Calculated properties

β-Si3N4 (P63/m), Cr on Si's site, net spin 3 μB at charge -1 and 4 μB at charge -2; HSE06 hybrid DFT (remark: such values missed their lab check); emission linewidth at 0 K for electron capture by the -1 charge state 0.56 eV; 0 K emission peak width (FWHM) for capture of a VBM hole by the -2 charge state 0.57 eV